Computed values

| Formula | Space group | System | Functional | Remark | Surface formation energy [J/m2] |
|---|---|---|---|---|---|
| orthorhombic ZrPtSi | Pnma | (013) facet | r2SCAN | - | 2.13 |
| triclinic CdSnGeAsP | P1 | (10$\bar{1}$) facet | r2SCAN+rVV10 | may be polar | 0.86 |